DFT results

Q: What does PBE+U give for EuPr2Se4 (space group I-42d)?
A: The volume is 26.7 Å³ per atom.

Task: estimate the SevenNet-l3i5 (machine-learned potential) result for Zn2MgO3 (space group I-4m2, No. 119) ((001) biaxial strain, ε = +2.4%) (remark: without LO-TO splitting).
Answer: highest zone-center phonon frequency 541 cm⁻¹

Task: estimate the vdW-DF-C09 result for ZnMgSSe (space group P3m1, No. 156) (under uniaxial strain of +0.8% in the [0001] direction).
Answer: theoretical smallest direct gap 2.028 eV

Task: estimate the PW91 result for EuSnNAs (space group P3m1).
Answer: net magnetic moment 1.82 μB per atom